DFT results

[SevenNet-0 (machine-learned potential)] Ag4Zn2TiGeS8 (C2): mean atomic volume = 22.2 Å^3/atom